At the LDA level, CaMgPSbSr in No. 36 shows a calculated E$_g$^dir of 0.999 eV.
According to PBEsol, Pb3Ge2HgTe6 in C2/m has a K$_0$ of 49 GPa.
According to PET-OMat-S (machine-learned potential), Gd$_3$In$_3$PdRh$_5$ in No. 44 has a formation energy of -0.70 eV atom⁻¹.
At the TM level, Al2SbAs in P4/mmm (-1.2% uniaxial strain along [110]) shows an average volume per atom of 20.3 Å^3/atom.